DFT results

When In substituting for Al in AgZn2AlTe4 (space group I-42m) (1 in 4) is calculated with TPSS (remark: doubtful: it includes the strain energy of another functional's geometry), the substitution energy is 0.4 eV.